DFT results

Ca3Y (Pm-3m, cubic) was studied in WC, where its lowest zone-center optical phonon frequency (negative if imaginary) equals 123.2 cm⁻¹.